## SiBr2(CH3)2 adsorbed on Mo(110)
rev-vdW-DF2 results
remark: this method missed its lab check on binding energies
harmonic-oscillator adsorption free energy at 10 Pa, 200 °C: 0.31 eV
harmonic-oscillator adsorption free energy at 10 Pa, 300 °C: 0.56 eV
harmonic-oscillator adsorption free energy at 10 Pa, 400 °C: 0.81 eV

## BH₂N(C(CH₃)(NCH₃))(CH₃)* on Ru(0001)
optB88-vdW//rev-vdW-DF2 results
remark: the same calculation in rev-vdW-DF2 missed its lab check on binding energies
harmonic-oscillator adsorption free energy at 10 Pa, 200 °C: -1.69 eV
harmonic-oscillator adsorption free energy at 10 Pa, 300 °C: -1.35 eV
harmonic-oscillator adsorption free energy at 10 Pa, 400 °C: -1.01 eV

## CH₃Cl* on the Si-terminated hexagonal MoSi₂(101̄1) surface
rev-vdW-DF2 results
remark: this method missed its lab check on binding energies
harmonic-oscillator adsorption free energy at 10 Pa, 200 °C: 0.66 eV
harmonic-oscillator adsorption free energy at 10 Pa, 300 °C: 0.86 eV
harmonic-oscillator adsorption free energy at 10 Pa, 400 °C: 1.05 eV

## Ti(C₆H₆)₂ adsorbed on the silicon-terminated (021) face of the C49 polymorph of TiSi₂ (a axis shortest, b axis longest)
optB88-vdW//rev-vdW-DF2 results
remark: the same calculation in rev-vdW-DF2 missed its lab check on binding energies
harmonic-oscillator adsorption free energy at 10 Pa, 200 °C: 0.31 eV
harmonic-oscillator adsorption free energy at 10 Pa, 300 °C: 0.57 eV
harmonic-oscillator adsorption free energy at 10 Pa, 400 °C: 0.83 eV

## Rh(211) with adsorbed cyclo-CH₂CH₂CH₂CH₂CH₂
optB88-vdW//rev-vdW-DF2 results
remark: the same calculation in rev-vdW-DF2 missed its lab check on binding energies
harmonic-oscillator adsorption free energy at 10 Pa, 200 °C: 0.37 eV
harmonic-oscillator adsorption free energy at 10 Pa, 300 °C: 0.62 eV
harmonic-oscillator adsorption free energy at 10 Pa, 400 °C: 0.86 eV

## Ir(MeCp)(chd) adsorbed on Ir(211), chd: 1,3-cyclohexadiene
RPBE//rev-vdW-DF2 results
remark: the same calculation in rev-vdW-DF2 missed its lab check on binding energies; some starts fell apart, so it may be short-lived
harmonic-oscillator adsorption free energy at 10 Pa, 200 °C: -0.49 eV
harmonic-oscillator adsorption free energy at 10 Pa, 300 °C: -0.17 eV
harmonic-oscillator adsorption free energy at 10 Pa, 400 °C: 0.15 eV

## CH3N(CH3)CH2C(CH3)O adsorbed on Ni/Si-terminated NiSi(111)
r2SCAN+rVV10//rev-vdW-DF2 results
remark: the same calculation in rev-vdW-DF2 missed its lab check on binding energies
harmonic-oscillator adsorption free energy at 10 Pa, 200 °C: -1.47 eV
harmonic-oscillator adsorption free energy at 10 Pa, 300 °C: -1.13 eV
harmonic-oscillator adsorption free energy at 10 Pa, 400 °C: -0.80 eV